DFT results

unsupported (001) nanosheet comprising 6 cationic layers of orthorhombic Pca21-ZrO2, c as the polar axis, each termination takes up 2 HCl per cell of area 27 Å², terminations named for their as-cleaved polarity / HSE06 on r2SCAN+rVV10 geometries (remark: not checked against measurements) / E(parent bulk) − E(monoclinic P21/c bulk) 62.7 meV per cation
a free-standing (111) film of 8 cation layers cut from cubic (Fm-3m) HfO2, bare, held to its symmetry / one-shot HSE06 on r2SCAN+rVV10 orbitals and geometries (remark: not checked against measurements) / E(parent bulk) − E(monoclinic P21/c bulk) 238.1 meV per cation